Computed values

According to DFT (r2SCAN), Hf4Mn3Ni (P2/m) has a Fermi-level DOS including spin-orbit effects of 0.79 per eV per atom and a SOC-corrected cohesive energy of 4.89 eV/atom.
At the DFT (r2SCAN) level, Hf6FeZn5 (Immm) shows a Fermi-level DOS including spin-orbit effects of 0.50 per eV per atom and a SOC-corrected cohesive energy of 4.22 eV/atom.
At the DFT (r2SCAN) level, Np2AsSe (P4/mmm) shows a Fermi-level DOS including spin-orbit effects of 0.85 per eV per atom.
According to DFT (r2SCAN), Y5Os4Ge10 (P4/mbm) has a Fermi-level DOS including spin-orbit effects of 0.52 per eV per atom.
At the r²SCAN+rVV10 level, Th2IrCl2 (C2/m) shows a Fermi-level DOS including spin-orbit effects of 0.70 per eV per atom.
According to DFT (r2SCAN), YHf2Cu6 (P6/mmm) has a Fermi-level DOS including spin-orbit effects of 0.60 per eV per atom and a SOC-corrected cohesive energy of 4.51 eV/atom.
At the DFT (r2SCAN) level, HfRhAs (Pnma) shows a Fermi-level DOS including spin-orbit effects of 0.06 per eV per atom.
According to DFT (r2SCAN), YPtAl6 (P4/mmm) has a Fermi-level DOS including spin-orbit effects of 0.20 per eV per atom and a SOC-corrected cohesive energy of 4.43 eV/atom.